Compound & Symmetry & System & Theory & Bulk modulus B_0 [GPa] \\
\hline
monoclinic ordered Ta₀.₅Nb₁.₅CoNi & Cm, monoclinic & superlattice, 2/2 stacking & SevenNet-l3i5 (machine-learned potential) & 228 \\